Calculations on B2 VRu in Pm-3m (shear strain of +3.6% between the [001] and [110] directions) with DFT (LDA) yield an electronic density of states near the Fermi level (within about 0.2 eV) of 1.589 states/eV per atom and a mean magnitude of the group velocity on the Fermi surface of 3.039 10⁵ m/s.
Calculations on face-centered cubic silver with revPBE (remark: doubtful) yield an electronic density of states near the Fermi level (within about 0.2 eV) of 0.273 states/eV per atom.
Calculations on YCo2B2 in I4/mmm with DFT-PBEsol yield an electronic density of states near the Fermi level (within about 0.2 eV) of 0.327 states/eV per atom, a polycrystalline shear modulus in the Voigt-Reuss-Hill approximation of 115.6 GPa, a polycrystalline Young's modulus (Hill) of 277.0 GPa, a stiffness matrix element C11 of 347.3 GPa, a stiffness matrix element C12 of 112.3 GPa and a stiffness matrix element C13 of 79.04 GPa.
With revPBE, we obtain for δ′-niobium nitride ((0001) biaxial strain, ε_∥ = +2.4%, ε_⊥ = 0) an electronic density of states near the Fermi level (within about 0.2 eV) of 0.227 states/eV per atom and a mean magnitude of the group velocity on the Fermi surface of 4.642 10⁵ m/s.